{"compound": "splitting of NH2NH* into co-products NH2* and NH* on the (110) face of molybdenum", "method": "harmonic transition-state theory on optB88-vdW//rev-vdW-DF2", "remark": "the same calculation in rev-vdW-DF2 missed its lab check on barriers", "log10 k_fwd (s⁻¹) at 200 °C": 10.2, "log10 k_fwd (s⁻¹) at 300 °C": 10.8, "log10 k_fwd (s⁻¹) at 400 °C": 11.3, "log₁₀(k_−1/s⁻¹), reverse step, per site with θ = 1 for each reacting adsorbate, T = 300 °C": -11.1}